monoclinic HfZrO4 [Pc, #7], hafnium monovacancy, polar orthorhombic phase, Hf and Zr in alternate (001) planes, charge -3, spin 1/2, about C1 symmetry, nucleus: Zr with 7 O at 2.03 to 2.31 Å, 4.14 Å from the atom with the most spin; r2SCAN on HSE06 geometries (remark: this charge is never the stable one; the isotropic part lacks core polarization; in a test radical the isotropic part was over 25% off the all-electron value); axial hyperfine parameter b of ⁹¹Zr (defined by A∥ = a + 2b) -3.69 MHz
monoclinic ZrO2 [P21/c, #14], carbon on the oxygen site, charge +2, spin 1, on the O site with 3 Zr at a mean 2.09 Å, about C1 symmetry, nucleus: Zr with 6 O at 2.03 to 2.32 Å and 1 C at 2.44 Å, 2.44 Å from the atom with the most spin; PBEsol on HSE06 geometries (remark: this charge is never the stable one; the ground state is unsure; the isotropic part lacks core polarization); axial hyperfine parameter b of ⁹¹Zr (defined by A∥ = a + 2b) -5.43 MHz
ZrSiO4 [I41/amd], vacancy of Si, charge -1, spin 1/2, about C1 symmetry, nucleus: Zr with 8 O at 1.98 to 2.39 Å, 3.21 Å from the atom with the most spin; r2SCAN on HSE06 geometries (remark: the state is in doubt; the isotropic part lacks core polarization; in a test radical the isotropic part was over 25% off the all-electron value); axial hyperfine parameter b of ⁹¹Zr (defined by A∥ = a + 2b) 0.15 MHz